DFT results

| formula | space group | system | functional | remark | result |
|---|---|---|---|---|---|
| amorphous indium gallium zinc oxide with an atomic ratio of In:Ga:Zn = 2:1:2 | - | O atom (bonded to 1 In and 2 Zn; 3.78 Å from the defect) at an O vacancy with one H 3.5 Å away (charge -1; as H on metal; the missing O was bonded to 2 In and 1 Zn; the metals nearest to the vacant site are In at 1.6 Å, Zn at 1.7 Å, Zn at 1.8 Å, In at 3.6 Å and Zn at 4.0 Å) | LAK on r2SCAN geometries | such values missed their lab check; a learned potential made the glass; metals trap two of the electrons, and in HSE06 such forms are almost never as stable as charge +1 | ¹⁷O NMR quadrupolar coupling parameter C_Q 4.57 MHz |
| amorphous GeO2 | - | reaction Ge-O + HBr → Ge-Br + H-O of one molecule with one Ge-O bond, at one 1.76 Å bond picked as typical, with the attacked Ge bonded to 4 O, and the leaving O to 2 Ge at an angle of 116° to the bond, with the molecule beside it, before it reacts | r2SCAN+rVV10 | a learned potential made the glass | distance between the attacked Ge and the leaving O 1.77 Å; Ge–Br distance (attacked atom to the molecule's Br) 3.82 Å; separation between the incoming molecule's Br and the transferred H 1.44 Å; distance between the leaving O and the transferred H 3.33 Å |
| ferroelectric o-phase (Pca21) HfO₂ (001) layer between two grounded N-terminated TiN (111) contacts | - | 8 cation planes thick, rocksalt TiN coherently strained to the film, sharp interfaces, no domain walls, polarization with respect to cubic fluorite, plane number increasing across the film in the polarization direction | r2SCAN+rVV10 | not checked against measurements; an electrode reconstructed | layer-averaged cation Bader charge (cation layer 1) 2.61 e; layer-averaged cation Bader charge (cation layer 2) 2.65 e; layer-averaged cation Bader charge (cation layer 3) 2.65 e; layer-averaged cation Bader charge (cation layer 4) 2.65 e; layer-averaged cation Bader charge (cation layer 5) 2.65 e; layer-averaged cation Bader charge (cation layer 6) 2.66 e |
| wurtzite GaN | P63mc | In on Ga's site next to interstitial N, net spin 1 μB at charge 0 and 0 μB at charge -1 | DD-r2SCAN | the pair isn't bound at some charges; such values missed their lab check | photoluminescence linewidth at 0 K for recombination of a valence-band hole with the defect in charge state -1 0.44 eV |
| amorphous indium gallium zinc oxide with an atomic ratio of In:Ga:Zn = 1:1:2 | - | In atom (with a share of the trapped electrons; neighbours O at 2.12, 2.18 and 2.50 Å; nearest metal Zn at 2.68 Å; 3.03 Å from the defect) at an O vacancy holding one H (charge -1; as H on metal; the missing O was bonded to 2 In and 2 Zn; nearest metals Zn at 1.9 Å, In at 2.1 Å, Zn at 2.7 Å, In at 3.0 Å and Ga at 3.2 Å) | HSE06 on r2SCAN geometries | such values missed their lab check, which had only other elements; a learned potential made the glass; metals trap two of the electrons, and in HSE06 such forms are almost never as stable as charge +1 | ¹¹⁵In NMR quadrupolar coupling parameter C_Q 428 MHz; EFG asymmetry parameter η 0.82 |
| Pca2_1 HfO₂ (001) slab in vacuum (6 cation layers) | - | polar axis ∥ c, per 1×2 cell of 52 Å²: 2 OH⁻ on the positive face, 2 H⁺ on the negative face, 2 Sm-for-Hf substitutions, 1 O vacancy, with Sm in the surface cation layer at the positive end of the polarization | r2SCAN+rVV10 | not checked against measurements; includes a lasting rearrangement of the host | average bond-vector distortion on doping, cation layer 1 counted from the P⁺ face 0.66 Å; average bond-vector distortion on doping, cation layer 2 counted from the P⁺ face 0.24 Å; average bond-vector distortion on doping, cation layer 3 counted from the P⁺ face 0.07 Å; average bond-vector distortion on doping, cation layer 4 counted from the P⁺ face 0.03 Å; average bond-vector distortion on doping, cation layer 5 counted from the P⁺ face 0.01 Å; average bond-vector distortion on doping, cation layer 6 counted from the P⁺ face 0.01 Å |
| TaCl₅ on unpassivated, bare Cu(100) | - | 0.99 intact molecules per nm² | r2SCAN+rVV10 | - | Q_Bader(adsorbate), net -0.64 e; Δφ upon adsorption 0.52 eV |
| h-BN | - | silicon–vacancy defect pair (Si_B–V_B), at the measured lattice, charge -1, spin 1/2, about C1 symmetry, nucleus: B with 3 N at 1.39 to 1.47 Å, 3.89 Å from the atom with the most spin | hybrid DFT (HSE06) | in a test radical the isotropic part was over 25% off the all-electron value | isotropic component of the boron-11 hyperfine interaction 12.3 MHz; b(¹¹B) (A∥ = a + 2b) 3.62 MHz |